triclinic Ti2Sn3S6Se4 (space group P-1), N(S) defect (next to 1 Ti), site fraction 1/12 by rVV10 → density of states within about 0.4 eV of the Fermi energy 0.341 states/eV per atom
orthorhombic LaIrPtGa2 (space group Cmme), Cu(Pt) defect, site fraction 1/6 by PBEsol → density of states within about 0.4 eV of the Fermi energy 0.516 states/eV per atom
Au3Ag5In4 (space group P3m1) by PBEsol → density of states within about 0.4 eV of the Fermi energy 0.304 states/eV per atom
ScHf2Si2 (space group P4/mbm), As substituting for Si, 1 in 12 by r²SCAN+SOC → density of states within about 0.4 eV of the Fermi energy 0.706 states/eV per atom
orthorhombic LaY3As4 (space group Cmmm), La(Y)⁰ defect (site 1 of 2), 32-site supercell by HSE06 → density of states within about 0.4 eV of the Fermi energy 0.064 states/eV per atom
cubic HfZrV4 (space group F-43m), Hf(V)⁰ defect, 24-site supercell by MS-B86bl → density of states within about 0.4 eV of the Fermi energy 1.744 states/eV per atom
hexagonal TiRh3 (space group P63/mmc), Ru(Rh) defect, site fraction 1/18 by r²SCAN → density of states within about 0.4 eV of the Fermi energy 0.821 states/eV per atom
4H(b)-TaSe2, Li(Ta) defect (site 1 of 2), site fraction 1/12 by HSE06+D3(BJ) → density of states within about 0.4 eV of the Fermi energy 0.440 states/eV per atom
orthorhombic Mg8Pt2Bi3 (space group Cmmm) by LDA → density of states within about 0.4 eV of the Fermi energy 0.336 states/eV per atom
cubic Ge5Sb3 (space group Pm-3m) by r²SCAN (remark: doubtful) → density of states within about 0.4 eV of the Fermi energy 0.466 states/eV per atom, Voigt–Reuss–Hill shear modulus 34.07 GPa, Hill-averaged Young's modulus 87.73 GPa, νH 0.287, speed of sound (longitudinal, polycrystalline) 4.165 km/s, vt (polycrystal) 2.275 km/s
monoclinic Zr2TiC2 (space group C2/m) by r²SCAN → density of states within about 0.4 eV of the Fermi energy 0.441 states/eV per atom
tetragonal PdNiZn5 (space group P4/mmm), Au(Zn) defect (14-fold site), site fraction 1/20 by HSE06 → density of states within about 0.4 eV of the Fermi energy 0.291 states/eV per atom
D022 NbPd3 (space group I4/mmm), Cd(Pd) defect (site 1 of 2), site fraction 1/27 by SCAN+rVV10 → density of states within about 0.4 eV of the Fermi energy 0.476 states/eV per atom
NiHfP2 (space group P4/nmm) by HSE03 → density of states within about 0.4 eV of the Fermi energy 0.286 states/eV per atom
tetragonal Co5Se8 (space group I-4m2), H(i)⁰ defect, 26-site supercell by mBEEF → density of states within about 0.4 eV of the Fermi energy 0.438 states/eV per atom
orthorhombic Sc5Ga2Si (space group Fmmm), Mg(Sc) defect (11-fold site), site fraction 1/20 by rev-vdW-DF2 → density of states within about 0.4 eV of the Fermi energy 1.060 states/eV per atom
tetragonal Ca4Sn2N (space group I41/amd), P(N) defect, site fraction 1/4 by LDA → density of states within about 0.4 eV of the Fermi energy 0.477 states/eV per atom
tetragonal MgPd7Te2 (space group I4/mmm) by optB88-vdW → density of states within about 0.4 eV of the Fermi energy 0.467 states/eV per atom
B2 PdAl (space group Pm-3m), Cd substituting for Al, 1 in 16 by r²SCAN+rVV10 → density of states within about 0.4 eV of the Fermi energy 0.316 states/eV per atom
monoclinic Ti2Pd3 (space group C2/m), Cd(Ti) defect, site fraction 1/12 by HISS → density of states within about 0.4 eV of the Fermi energy 0.444 states/eV per atom
Cu2GeS3 (space group Imm2), O substituting for S (next to 2 Cu and 2 Ge), 1 in 15 by GAM → density of states within about 0.4 eV of the Fermi energy 0.126 states/eV per atom
orthorhombic Mg5Sc6Al (space group Cmmm) by HISS → density of states within about 0.4 eV of the Fermi energy 0.660 states/eV per atom
tetragonal Sc4Ru3Pd (space group P4/mmm), V(Pd)⁰ defect, 32-site supercell by OFR2 → density of states within about 0.4 eV of the Fermi energy 0.626 states/eV per atom
trigonal TiMo3S2Se6 (space group P3m1) by r²SCAN → density of states within about 0.4 eV of the Fermi energy 0.124 states/eV per atom
Cr3Si-type Mo3Si, Re(Si) defect, site fraction 1/8 by r²SCAN+SOC → density of states within about 0.4 eV of the Fermi energy 0.569 states/eV per atom
L12 MnNi3 (space group Pm-3m), Ru substituting for Ni, 1 in 24 by r²SCAN (remark: doubtful) → density of states within about 0.4 eV of the Fermi energy 0.687 states/eV per atom, spin polarisation in the vicinity of the Fermi level -16.80 %, total spin moment per cell 42.12 Bohr magnetons, maximum site-projected spin moment 3.606 Bohr magnetons
cubic ScWF6 (space group Fm-3m), Li(i)⁰ defect, 32-site supercell by mBEEF → density of states within about 0.4 eV of the Fermi energy 0.922 states/eV per atom
orthorhombic La2InBi5 (space group Cmmm), Ge(In) defect, site fraction 1/4 by PBEsol → density of states within about 0.4 eV of the Fermi energy 0.571 states/eV per atom
tetragonal YPt2Cu (space group P4/mmm), Y(Cu)⁰ defect, 32-site supercell by HSE06 (remark: doubtful) → density of states within about 0.4 eV of the Fermi energy 0.212 states/eV per atom
tetragonal Sc2ZrAlSi (space group P4/mmm) by HSE06 → density of states within about 0.4 eV of the Fermi energy 0.352 states/eV per atom
Ba2Ag3ZnAl4 (space group P-4m2), neutral Al vacancy (site 1 of 3), 30-atom cell by r²SCAN+SOC → density of states within about 0.4 eV of the Fermi energy 0.565 states/eV per atom
cubic YAuAgAl (space group F-43m), Y(Au)⁰ defect, 32-site supercell by MGGAC → density of states within about 0.4 eV of the Fermi energy 0.356 states/eV per atom